Simulation summary

Ga2AlSb3 (C2/m), -2% biaxial strain in the (001) plane; r2SCAN; DOS near E$_F$ (about ±0.2 eV): 0.344 states/eV per atom; E$_{strain}$: 7.566 meV atom⁻¹; average in-plane stress (tensile positive): -2.441 GPa
CuSnS$_2$ (P4mm); LDA; DOS near E$_F$ (about ±0.2 eV): 0.362 states/eV per atom; ⟨v$_F$⟩: 5.907 10⁵ m/s